DFT results

HISS run on PtRhScY (space group P4mm), neutral antisite Pt on the Rh sublattice (PtRh), 32 atoms per supercell finished: electronic DOS in a window of about ±0.4 eV centered on the Fermi energy = 0.425 states/eV per atom
HSE06 run on ordered HgS0.6Se0.4 (space group C2), (100) face, film thickness 4.7 Å finished: electron affinity χ = 3.33 eV